Calculated properties

r²SCAN+rVV10 predicts that the reaction ZrCl4 → ZrCl3* + Cl* at a full inhibitor layer of (dimethylamino)trimethylsilane (bound by SiMe3(NMe2) → SiC5H14N* + ½ H2; 2.0 per nm²), less one molecule per cell, on clean W(110) (surface cell area 1.48 nm²) has a reacting Zr-Cl distance at the transition state of 3.20 Å and a reacting Cl-W distance at the transition state of 2.51 Å.